Simulation summary

monoclinic Nb2Se3 (P2_1/m, No. 11), at the lattice parameters of Sb2Se3 by HLE17 -> density of electronic states g(E) within roughly 0.2 eV on either side of the Fermi level 0.779 states/eV per atom